We ran r²SCAN on monoclinic MgMn2F10 (space group C2, monoclinic) and found that its magnetic moment is 0.5 μB per atom.